DFT results

crystal & case & method & remark & result \\
\hline
hydrogen-terminated Ge(001)-2×1 surface, in-plane strain −3.0% (positive = tensile) & reaction H* + H* → H2(g) (recombinative desorption) with one atom from each of two neighbouring top atoms that aren't dimerised (GeH-H and GeH-H), 2.41 nm² supercell & HSE06-D3(BJ)//r2SCAN+rVV10 & not checked against measurements & reaction energy to the separated products -0.02 eV; reaction energy to the adsorbed products, before desorption -0.04 eV; desorption energy of the gaseous product 0.02 eV \\
a-SiN:H with 20 at.% H (Si44N62H26 model) & reaction Si-H + H2S → Si-SH + H2 of one molecule with one Si-H bond, mean value for 3 representative bonds & PBE0-D3(BJ) on r2SCAN+rVV10 geometries & the same calculation in r2SCAN+rVV10 missed its lab check on reaction energies; the glass is a bond-switching model & energy of reaction (referenced to the free gas and pristine glass, with the byproduct desorbed to the gas phase, negative when favorable) -0.20 eV \\
the reaction CH2N* → CH2* + N* on Si-terminated tetragonal MoSi2(112) & - & rev-vdW-DF2 & not checked against measurements; the surface itself rearranges & energy of reaction with all species adsorbed separately -0.51 eV \\
NH3(a) + Cl(a) → NH2(a) + HCl(a) step at the silicon-terminated (011) plane of the MnP-type phase of RhSi (indexed with b < a < c) & - & rev-vdW-DF2 & not checked against measurements & energy of reaction with all species adsorbed separately 1.29 eV \\
dissociation step *Si(CH3)(OH) → *CH3 + *SiOH on the (110) facet of W & - & r2SCAN+rVV10//rev-vdW-DF2 & not checked against measurements & energy of reaction with all species adsorbed separately -0.74 eV \\
bare Mo(110) & reaction Hf(NMe2)4 → C8H23HfN4* + H* (by C-H scission; Hf(NMe2)4 = tetrakis(dimethylamido)hafnium) at a full inhibitor layer of butanethiol (bound by BuSH → C4H9S* + ½ H2; 5.9 per nm²), less one molecule per cell,, 1.54 nm² cell & optB88-vdW//r2SCAN+rVV10 & not checked against measurements; a product has no bond to the surface, and might desorb & reaction energy before product desorption, relative to the separated reactants 0.13 eV \\
amorphous Ta2O5 with 4.7 OH per nm² & reaction Mo(cht)(CO)3 → Mo(cht)(CO)2* + CO (Mo(cht)(CO)3 = tricarbonyl(cycloheptatriene)molybdenum), 1.27 nm² cell & r2SCAN+rVV10 & not checked against measurements; one patch of a glass that a learned potential made; other bonds change too; the slab has a lower form & reaction energy before product desorption, relative to the separated reactants -0.62 eV; ΔE_rxn (separated reactants → separated products) -0.09 eV; desorption energy of the gaseous by-product 0.53 eV \\
methylated silica glass (SiCOH) with equal numbers of methyl groups and Si atoms (simulation cell Si22C22O33H66) & reaction Si-O + H2 → Si-H + H-O of one molecule with one Si-O bond, one typical bond, r = 1.64 Å, θ(Si–O–Si) = 149°, nearest neighbors of attacked Si: 2 O and 2 C, of leaving O: 2 Si & r2SCAN+rVV10 & this method missed its lab check on reaction energies; the glass is a bond-switching model & reaction energy ΔE referenced to the isolated molecule and the bare glass, negative if favorable 1.18 eV \\
the reaction CHOH* → COH* + H* on Co/Si-terminated CoSi(100) & - & optB88-vdW//rev-vdW-DF2 & not checked against measurements & energy of reaction with all species adsorbed separately 0.52 eV \\
splitting of a C6 chain into 2 CCC units (all species adsorbed) on the aluminum-terminated (110) face of Al3Ti & chain-C6: a chain of bare carbon atoms & optB88-vdW//rev-vdW-DF2 & not checked against measurements & energy of reaction with all species adsorbed separately -2.00 eV \\
Si3H8_ad → SiH3SiH2SiH2_ad + H_ad on δ-Ni2Si (100) (Ni-terminated, axes b < a < c) & - & r2SCAN+rVV10//rev-vdW-DF2 & not checked against measurements; an adsorbate has partly split & energy of reaction with all species adsorbed separately -0.74 eV \\
CH3CH(CH3)CH2C(CH3)CH3* → CH3CH(CH3)CHC(CH3)CH3* + H* on Ru(0001) & - & RPBE//rev-vdW-DF2 & not checked against measurements & energy of reaction with all species adsorbed separately -0.40 eV \\